{"formula": "0.25 ML O(hcp)/Ru(0001) in the (2×2) phase", "case": "reaction Ru(tmm)(CO)3 → Ru(tmm)(CO)2* + CO* (Ru(tmm)(CO)3 = tricarbonyl(trimethylenemethane)ruthenium) at a full inhibitor layer of aniline (bound by aniline → C6H6N* + ½ H2; 4.0 per nm²), less one molecule per cell,, surface cell area 1.76 nm², p = 10 Pa", "xc": "transition-state theory on r2SCAN+rVV10", "remark": "not checked against measurements; a higher saddle may lie on the way; from a constrained structure, not a true saddle; the top may be a constrained point on the way into the layer; with estimated vibrations", "Arrhenius parameter E_a for the rate constant from the adsorbed state at 250 °C [eV]": 0.21, "log₁₀ of the Arrhenius prefactor for the surface reaction starting from the adsorbed state, in s⁻¹, at 250 °C": 9.9, "base-10 logarithm of the unimolecular rate constant from the adsorbed state in s⁻¹ at 250 °C": 7.9, "log10(k_−1/s⁻¹) for the reverse step at 250 °C": 7.9, "log10 of the site-normalised forward rate (s⁻¹) at 250 °C, reverse step neglected": 3.3}
{"formula": "amorphous WO3 with 4.1 OH per nm² (a model of tungsten's native oxide), carrying the product of MoO2(acac)2 → MoO2(acac)* + acac*", "case": "reaction MoO2(acac)* + H2 → MoHO2* + Hacac, surface cell area 1.46 nm², p = 10 Pa", "xc": "transition-state theory on ωB97M-V//r2SCAN+rVV10", "remark": "not checked against measurements; one patch of a glass that a learned potential made; the precursor's own reaction is doubtful", "Arrhenius parameter E_a for the rate constant from the adsorbed state at 250 °C [eV]": 1.29, "base-10 logarithm of the unimolecular rate constant from the adsorbed state in s⁻¹ at 250 °C": -2.3, "log10(k_−1/s⁻¹) for the reverse step at 250 °C": 10.5, "log10 of the reaction probability per surface collision at 250 °C": -15.1}
{"formula": "beta-Si3N4 (0001) with 6.0 OH and 6.0 NH groups per nm²", "case": "reaction O-H* + Mo(PhEt)2 → O-Mo(PhEt)(PhEt·H)* (Mo(PhEt)2 = bis(ethylbenzene)molybdenum), surface cell area 1.50 nm², p = 10 Pa", "xc": "transition-state theory on r2SCAN+rVV10", "remark": "this method missed its lab check on sticking probabilities; a lower path may exist; the slab has a lower form", "Arrhenius parameter E_a for the rate constant from the adsorbed state at 250 °C [eV]": 1.53, "log₁₀ of the Arrhenius prefactor for the surface reaction starting from the adsorbed state, in s⁻¹, at 250 °C": 12.8, "base-10 logarithm of the unimolecular rate constant from the adsorbed state in s⁻¹ at 250 °C": -1.9, "log10(k_−1/s⁻¹) for the reverse step at 250 °C": 4.6, "log10 of the site-normalised forward rate (s⁻¹) at 250 °C, reverse step neglected": -8.2}
{"formula": "amorphous MoO3 surface bearing 4.1 OH groups per square nanometer, a model of the native oxide on Mo metal", "case": "reaction [C4H10O3P]* + Ru(tmm)(CO)3 → [C4H10O3P]Ru(tmm)(CO)2* + CO (Ru(tmm)(CO)3 = tricarbonyl(trimethylenemethane)ruthenium) at a full inhibitor layer of butylphosphonic acid (bound by BuPO3H2 + OH* → PC4H10O3* + H2O; 3.4 per nm²), surface cell area 1.46 nm², p = 10 Pa", "xc": "transition-state theory on optB88-vdW//r2SCAN+rVV10", "remark": "not checked against measurements; an unconfirmed saddle; one patch of a glass that a learned potential made; with estimated vibrations", "Arrhenius parameter E_a for the rate constant from the adsorbed state at 250 °C [eV]": 1.75, "base-10 logarithm of the unimolecular rate constant from the adsorbed state in s⁻¹ at 250 °C": -2.9, "log10(k_−1/s⁻¹) for the reverse step at 250 °C": 9.1, "log10 of the reaction probability per surface collision at 250 °C": -14.6}
{"formula": "OH-terminated monoclinic HfO2(-111) (2.3 terminal and 2.3 bridging OH nm⁻²)", "case": "reaction O-H* + Hf(NEtMe)4 → O-Hf(NEtMe)3* + HNEtMe (Hf(NEtMe)4 = tetrakis(ethylmethylamido)hafnium), surface cell area 1.31 nm², p = 10 Pa", "xc": "transition-state theory on HSE06-D3(BJ)//r2SCAN+rVV10", "remark": "r2SCAN+rVV10 missed its lab check on sticking probabilities", "Arrhenius parameter E_a for the rate constant from the adsorbed state at 250 °C [eV]": 0.15, "base-10 logarithm of the unimolecular rate constant from the adsorbed state in s⁻¹ at 250 °C": 10.8, "log10(k_−1/s⁻¹) for the reverse step at 250 °C": 4.2, "log10 of the reaction probability per surface collision at 250 °C": 0.0}
{"formula": "bare Cu(111)", "case": "reaction [C2H3O2]* + Ru(PhEt)(Et-chd) → [C2H3O2]Ru(PhEt)* + Et-chd (Ru(PhEt)(Et-chd) = (1-ethyl-1,4-cyclohexadiene)(ethylbenzene)ruthenium) at a full inhibitor layer of acetic acid (bound by AcOH → C2H3O2* + ½ H2; 6.7 per nm²), less one molecule per cell,, 1.48 nm² cell, gas at 10 Pa", "xc": "transition-state theory on optB88-vdW//r2SCAN+rVV10", "remark": "not checked against measurements; from a constrained structure, not a true saddle; the products lie above the transition state; with estimated vibrations", "Arrhenius parameter E_a for the rate constant from the adsorbed state at 250 °C [eV]": 1.27, "base-10 logarithm of the unimolecular rate constant from the adsorbed state in s⁻¹ at 250 °C": 3.7, "log10 of the reaction probability per surface collision at 250 °C": -13.8}
{"formula": "unpassivated a-Al2O3 slab without adsorbates", "case": "reaction [C6H5N]H* + Ru(EtCp)2 → [C6H5N]Ru(EtCp)* + EtCpH (Ru(EtCp)2 = bis(ethylcyclopentadienyl)ruthenium) at a full inhibitor layer of aniline (bound by aniline → C6H6N* + H*; 2.7 per nm²), surface cell area 1.11 nm², p = 10 Pa", "xc": "transition-state theory on HSE06-D3(BJ)//r2SCAN+rVV10", "remark": "not checked against measurements; an unconfirmed saddle; one patch of a glass that a learned potential made; with estimated vibrations", "Arrhenius parameter E_a for the rate constant from the adsorbed state at 250 °C [eV]": 4.00, "base-10 logarithm of the unimolecular rate constant from the adsorbed state in s⁻¹ at 250 °C": -24.9, "log10(k_−1/s⁻¹) for the reverse step at 250 °C": 1.4, "log10 of the reaction probability per surface collision at 250 °C": -30.3}
{"formula": "clean W(110)", "case": "reaction [C3H2N2]H* + Hf(NMe2)4 → [C3H2N2]Hf(NMe2)3* + HNMe2 (Hf(NMe2)4 = tetrakis(dimethylamido)hafnium) at a full inhibitor layer of imidazole (bound by imidazole → C3H3N2* + ½ H2; 6.1 per nm²), surface cell area 1.48 nm², p = 10 Pa", "xc": "transition-state theory on optB88-vdW//r2SCAN+rVV10", "remark": "not checked against measurements; with estimated vibrations", "Arrhenius parameter E_a for the rate constant from the adsorbed state at 250 °C [eV]": 1.25, "base-10 logarithm of the unimolecular rate constant from the adsorbed state in s⁻¹ at 250 °C": -3.5, "log10(k_−1/s⁻¹) for the reverse step at 250 °C": 12.6, "log10 of the reaction probability per surface collision at 250 °C": -15.4}
{"formula": "ZnO(0001) (wurtzite, hydroxylated, bridging OH 5.6/nm²)", "case": "reaction MoCl5 → MoCl3* + Cl* + Cl* (in which further bonds part too), surface cell area 1.08 nm², p = 10 Pa", "xc": "transition-state theory on r2SCAN+rVV10", "remark": "this method missed its lab check on sticking probabilities; a lower path may exist; includes a rearrangement of the surface; other bonds change too; the polar slab has an unscreened field", "Arrhenius parameter E_a for the rate constant from the adsorbed state at 250 °C [eV]": 0.54, "log₁₀ of the Arrhenius prefactor for the surface reaction starting from the adsorbed state, in s⁻¹, at 250 °C": 13.2, "base-10 logarithm of the unimolecular rate constant from the adsorbed state in s⁻¹ at 250 °C": 8.0}
{"formula": "Si(100)-(2×1), with one H on each dimer atom, carrying the product of Si-H* + Ru(cymene)(chd) → Si-Ru(cymene)(chd·H)*", "case": "reaction Ru(cymene)(chd·H)* + H2 → RuH(cymene)* + chd·H2, surface cell area 1.18 nm², p = 10 Pa", "xc": "transition-state theory on optB88-vdW//r2SCAN+rVV10", "remark": "not checked against measurements; a lower path may exist; the precursor's own reaction is doubtful; the saddle may be that of another motion", "Arrhenius parameter E_a for the rate constant from the adsorbed state at 250 °C [eV]": 0.98, "base-10 logarithm of the unimolecular rate constant from the adsorbed state in s⁻¹ at 250 °C": 2.8, "log10(k_−1/s⁻¹) for the reverse step at 250 °C": 5.0, "log10 of the reaction probability per surface collision at 250 °C": -9.0}
{"formula": "clean Mo(110)", "case": "reaction Mo(CO)6 → Mo(CO)5* + CO* at a full inhibitor layer of bis(dimethylamino)dimethylsilane (bound by SiMe2(NMe2)2 → SiC6H17N2* + ½ H2; 2.0 per nm²), surface cell area 1.54 nm², p = 10 Pa", "xc": "transition-state theory on r2SCAN+rVV10", "remark": "not checked against measurements; from a constrained structure, not a true saddle; the inhibitors move aside, over an unknown barrier; the top may be a constrained point on the way into the layer; with estimated vibrations", "Arrhenius parameter E_a for the rate constant from the adsorbed state at 250 °C [eV]": 0.66, "log₁₀ of the Arrhenius prefactor for the surface reaction starting from the adsorbed state, in s⁻¹, at 250 °C": 9.4, "base-10 logarithm of the unimolecular rate constant from the adsorbed state in s⁻¹ at 250 °C": 3.0, "log10(k_−1/s⁻¹) for the reverse step at 250 °C": -22.3, "log10 of the reaction probability per surface collision at 250 °C": -9.5}
{"formula": "Cu2O(100) with 5.6 bridging OH/nm² (model of native copper oxide)", "case": "reaction Ru(EtCp)2 → C14H17Ru* + H* (by C-H scission, and then H2O leaves to the gas; Ru(EtCp)2 = bis(ethylcyclopentadienyl)ruthenium) at a full inhibitor layer of 3-hexyne (bound by hexyne + H* → C6H11*; 2.8 per nm²), less one molecule per cell,, surface cell area 1.43 nm², p = 10 Pa", "xc": "transition-state theory on rev-vdW-DF2//r2SCAN+rVV10", "remark": "not checked against measurements; with estimated vibrations", "Arrhenius parameter E_a for the rate constant from the adsorbed state at 250 °C [eV]": 1.41, "base-10 logarithm of the unimolecular rate constant from the adsorbed state in s⁻¹ at 250 °C": -0.2, "log10(k_−1/s⁻¹) for the reverse step at 250 °C": 12.5, "log10 of the reaction probability per surface collision at 250 °C": -10.5}
{"formula": "pristine (100) surface of TiN", "case": "reaction [C6H6N]* + Ru(cymene)(chd) → [C6H6N]Ru(cymene)* + chd (Ru(cymene)(chd) = (1,3-cyclohexadiene)(p-cymene)ruthenium) at a full inhibitor layer of aniline (bound by aniline → C6H6N* + ½ H2; 4.5 per nm²), less one molecule per cell,, surface cell area 1.78 nm², p = 10 Pa", "xc": "transition-state theory on optB88-vdW//r2SCAN+rVV10", "remark": "not checked against measurements; a spectator ligand has slipped on or left its metal; an unconfirmed saddle; its electronic state is in doubt; with estimated vibrations", "Arrhenius parameter E_a for the rate constant from the adsorbed state at 250 °C [eV]": 2.59, "base-10 logarithm of the unimolecular rate constant from the adsorbed state in s⁻¹ at 250 °C": -12.4}
{"formula": "amorphous InGaZnO4 with 6.9 OH/nm²", "case": "reaction O-H* + Ru(tmm)(CO)3 → O-Ru(CO)3(tmm·H)* (Ru(tmm)(CO)3 = tricarbonyl(trimethylenemethane)ruthenium) at a full inhibitor layer of aniline (bound by aniline + OH* → C6H6N* + H2O; 4.3 per nm²), less one molecule per cell,, surface cell area 1.16 nm², p = 10 Pa", "xc": "transition-state theory on HSE06-D3(BJ)//r2SCAN+rVV10", "remark": "not checked against measurements; one patch of a glass that a learned potential made; the slab has a lower form; with estimated vibrations", "Arrhenius parameter E_a for the rate constant from the adsorbed state at 250 °C [eV]": 2.28, "base-10 logarithm of the unimolecular rate constant from the adsorbed state in s⁻¹ at 250 °C": -9.1, "log10 of the site-normalised forward rate (s⁻¹) at 250 °C, reverse step neglected": -16.7}
{"formula": "OH-terminated hexagonal La2O3(0001) at a coverage of 10.0 OH nm⁻²", "case": "reaction [C4H9S]* + Hf(NMe2)4 → NMe2* + [C4H9S]Hf(NMe2)3 (Hf(NMe2)4 = tetrakis(dimethylamido)hafnium) at a full inhibitor layer of butanethiol (bound by BuSH + OH* → C4H9S* + H2O; 5.8 per nm²), less one molecule per cell,, surface cell area 1.20 nm², p = 10 Pa", "xc": "transition-state theory on ωB97M-V//r2SCAN+rVV10", "remark": "not checked against measurements; from a constrained structure, not a true saddle; other bonds change too; the slab has a lower form; the surface has many forms, and lower ones may exist; with estimated vibrations", "Arrhenius parameter E_a for the rate constant from the adsorbed state at 250 °C [eV]": 3.96, "base-10 logarithm of the unimolecular rate constant from the adsorbed state in s⁻¹ at 250 °C": -31.0, "log10 of the reaction probability per surface collision at 250 °C": -42.7}
{"formula": "pristine (100) surface of TiC", "case": "reaction [C4H9S]* + Ru(EtCp)2 → EtCp* + [C4H9S]Ru(EtCp) (Ru(EtCp)2 = bis(ethylcyclopentadienyl)ruthenium) at a full inhibitor layer of butanethiol (bound by BuSH → C4H9S* + H*; 2.5 per nm²), surface cell area 1.21 nm², p = 10 Pa", "xc": "transition-state theory on optB88-vdW//r2SCAN+rVV10", "remark": "not checked against measurements; from a constrained structure, not a true saddle; with estimated vibrations", "Arrhenius parameter E_a for the rate constant from the adsorbed state at 250 °C [eV]": 3.25, "base-10 logarithm of the unimolecular rate constant from the adsorbed state in s⁻¹ at 250 °C": -18.2, "log10 of the reaction probability per surface collision at 250 °C": -25.2}